Simulation summary

According to r2SCAN-D4//ωB97X-D3(BJ), the gas-phase DEA reaction WSF + e⁻ → WF⁻ + S (remark: not checked against measurements) has a thermochemical threshold energy at 0 K of 4.81 eV.
At the B2GP-PLYP-D3(BJ)//ωB97X-D3(BJ) level, the gas-phase dissociative ionization e⁻ + SiF2BrI → SiF2I + Br⁺ + 2 e⁻ (remark: not checked against measurements) shows a thermochemical threshold energy at 0 K of 15.62 eV.
At the ωB97M-V//ωB97X-D3(BJ) level, the gas-phase dissociative electron attachment e⁻ + B(CH2Ph)Cl2 → B(CH2Ph)Cl⁻ + Cl (remark: not checked against measurements) shows a thermochemical threshold energy at 0 K of 4.42 eV.
According to B2GP-PLYP-D3(BJ)//ωB97X-D3(BJ), the gas-phase DEA reaction MnCl(CO)₄ + e⁻ → Mn(CO)₄⁻ + Cl (remark: not checked against measurements; the double hybrid and the other functionals disagree) has a thermochemical threshold energy at 0 K of 0.40 eV.
At the r2SCAN-D4//ωB97X-D3(BJ) level, the gas-phase dissociative electron attachment e⁻ + MnBr(CO)4 → Mn(CO)4⁻ + Br (remark: not checked against measurements; the double hybrid and the other functionals disagree) shows a thermochemical threshold energy at 0 K of 0.83 eV.
According to CCSD(T)//ωB97X-D3(BJ), the gas-phase ion-pair formation e⁻ + TiMe3 → TiMe2⁺ + CH3⁻ + e⁻ (remark: not checked against measurements) has a thermochemical threshold energy at 0 K of 9.54 eV.
At the r2SCAN-D4//ωB97X-D3(BJ) level, the ionizing electron–SiH(NSi₂H₆) collision in the gas phase that yields the SiH cation, a neutral NSi₂H₆ fragment and 2 free electrons (remark: not checked against measurements) shows a thermochemical threshold energy at 0 K of 12.59 eV.
At the B2GP-PLYP-D3(BJ)//ωB97X-D3(BJ) level, the appearance of H⁺ from gaseous AsH₂ under electron impact (co-products: AsH + 2 e⁻) (remark: not checked against measurements) shows a thermochemical threshold energy at 0 K of 16.43 eV.
At the CCSD(T)//ωB97X-D3(BJ) level, the gas-phase dissociative electron attachment e⁻ + AlH2(nPr) → AlH(nPr)⁻ + H (remark: not checked against measurements) shows a thermochemical threshold energy at 0 K of 2.52 eV.
According to PBE0-D3(BJ)//ωB97X-D3(BJ), the gas-phase ion-pair formation e⁻ + GeH3(NH2) → GeH3⁺ + NH2⁻ + e⁻ (remark: not checked against measurements) has a thermochemical threshold energy at 0 K of 10.90 eV.
At the ωB97M-V//ωB97X-D3(BJ) level, electron-induced heterolytic cleavage of gas-phase Zr(SH) into the Zr cation and the SH anion (remark: not checked against measurements; a ground state's spin is unsure; an atom's spin-orbit lowering may be too small; the neutral has a lower form) shows a thermochemical threshold energy at 0 K of 7.71 eV.
At the ωB97M-V//ωB97X-D3(BJ) level, the gas-phase dissociative electron attachment e⁻ + S(O)H → SH⁻ + O (remark: not checked against measurements) shows a thermochemical threshold energy at 0 K of 1.97 eV.
At the ωB97M-V//ωB97X-D3(BJ) level, the gas-phase dissociative ionization e⁻ + MoCl5(NHtBu) → MoCl4(NHtBu) + Cl⁺ + 2 e⁻ (remark: not checked against measurements; the neutral has a lower form) shows a thermochemical threshold energy at 0 K of 13.95 eV.
At the r2SCAN-D4//ωB97X-D3(BJ) level, the gas-phase dissociative electron attachment e⁻ + AlH3(OMe2) → AlH3⁻ + Me2O (remark: not checked against measurements) shows a thermochemical threshold energy at 0 K of 0.44 eV.
According to r2SCAN-D4//ωB97X-D3(BJ), the gas-phase dissociative electron attachment e⁻ + MoH2Cl → MoH2 + Cl⁻ (remark: not checked against measurements) has a thermochemical threshold energy at 0 K of 0.44 eV.
At the r2SCAN-D4//ωB97X-D3(BJ) level, the gas-phase DEA reaction PbCl₃ + e⁻ → PbCl₂⁻ + Cl (remark: not checked against measurements) shows a thermochemical threshold energy at 0 K of -0.52 eV.
According to CCSD(T)//ωB97X-D3(BJ), dissociative electron attachment to gas-phase C₃F₆ yielding F⁻ and CF₃CCF₂ (parent molecule: hexafluoropropene) (remark: not checked against measurements) has a thermochemical threshold energy at 0 K of 1.76 eV.
According to B2GP-PLYP-D3(BJ)//ωB97X-D3(BJ), the gas-phase ion-pair formation e⁻ + Ti(C5Me5)(OMe)3 → Ti(OMe)3⁺ + C5Me5⁻ + e⁻ (remark: not checked against measurements) has a thermochemical threshold energy at 0 K of 8.40 eV.
According to ωB97M-V//ωB97X-D3(BJ), e + CHF₂Cl → Cl + CHF₂+ + 2e (dissociative ionization, gas phase) has a thermochemical threshold energy at 0 K of 12.30 eV.
According to B2GP-PLYP-D3(BJ)//ωB97X-D3(BJ), e + CF₄ → F + CF₃+ + 2e (dissociative ionization, gas phase) (remark: this method's mean absolute error is over its lab check's limit) has a thermochemical threshold energy at 0 K of 14.50 eV.
At the PBE0-D3(BJ)//ωB97X-D3(BJ) level, the gas-phase dissociative ionization e⁻ + Co(MeCp)H → Co(MeCp) + H⁺ + 2 e⁻ (remark: not checked against measurements) shows a thermochemical threshold energy at 0 K of 16.64 eV.
At the PBE0-D3(BJ)//ωB97X-D3(BJ) level, dissociative electron capture by gaseous W(CO)₄(N₂) to form the W(CO)₃(N₂)⁻ anion and neutral CO (remark: not checked against measurements) shows a thermochemical threshold energy at 0 K of 0.12 eV.
At the B2GP-PLYP-D3(BJ)//ωB97X-D3(BJ) level, the ionizing electron–AlCl₂(NiPr₂) collision in the gas phase that yields the AlCl₂ cation, a neutral NiPr₂ fragment and 2 free electrons (remark: not checked against measurements) shows a thermochemical threshold energy at 0 K of 11.78 eV.
At the CCSD(T)//ωB97X-D3(BJ) level, the gas-phase dissociative ionization e⁻ + SiHClBr2 → SiHBr2⁺ + Cl + 2 e⁻ (remark: not checked against measurements) shows a thermochemical threshold energy at 0 K of 12.22 eV.
At the ωB97M-V//ωB97X-D3(BJ) level, the gas-phase dissociative ionization e⁻ + Ru(MeCp)(NH2) → Ru(MeCp)⁺ + NH2 + 2 e⁻ (remark: not checked against measurements) shows a thermochemical threshold energy at 0 K of 9.50 eV.
According to B2GP-PLYP-D3(BJ)//ωB97X-D3(BJ), the gas-phase dissociative ionization e⁻ + SnH2(PMe3) → SnH(PMe3) + H⁺ + 2 e⁻ (remark: not checked against measurements) has a thermochemical threshold energy at 0 K of 16.18 eV.
At the r2SCAN-D4//ωB97X-D3(BJ) level, the gas-phase dissociative electron attachment e⁻ + HfCp(OH) → Hf(OH)⁻ + Cp (remark: not checked against measurements) shows a thermochemical threshold energy at 0 K of 4.15 eV.
According to CCSD(T)//ωB97X-D3(BJ), the gas-phase ion-pair formation e⁻ + MgMe(OH) → Mg(OH)⁺ + CH3⁻ + e⁻ (remark: not checked against measurements) has a thermochemical threshold energy at 0 K of 10.07 eV.
At the ωB97M-V//ωB97X-D3(BJ) level, the gas-phase dissociative ionization e⁻ + GeMe2(NH2)2 → GeMe(NH2)2⁺ + CH3 + 2 e⁻ (remark: not checked against measurements) shows a thermochemical threshold energy at 0 K of 9.18 eV.
According to r2SCAN-D4//ωB97X-D3(BJ), the gas-phase DEA reaction ZrOI + e⁻ → ZrO⁻ + I (remark: not checked against measurements) has a thermochemical threshold energy at 0 K of 2.45 eV.
According to B2GP-PLYP-D3(BJ)//ωB97X-D3(BJ), the gas-phase dissociative electron attachment e⁻ + RuFCl2 → RuCl2⁻ + F (remark: not checked against measurements; an electronic state is unsure) has a thermochemical threshold energy at 0 K of 0.56 eV.
According to B2GP-PLYP-D3(BJ)//ωB97X-D3(BJ), the gas-phase dissociative electron attachment e⁻ + C5Me5H → C5Me5 + H⁻ (parent molecule: pentamethylcyclopentadiene) (remark: not checked against measurements) has a thermochemical threshold energy at 0 K of 2.77 eV.